Calculated properties

a-HfO2 with a surface OH coverage of 6.7 per nm², HfCl4 adsorbed on a full inhibitor layer of pivalic acid (bound by tBuCOOH + OH* → C5H9O2* + H2O; 3.3 per nm²), less one molecule per cell,, 1.19 nm² cell / ωB97M-V//r²SCAN+rVV10 (remark: not checked against measurements; includes a rearrangement of the surface; one patch of a glass that a learned potential made) / adsorption energy of the intact molecule, negative when bound: -2.12 eV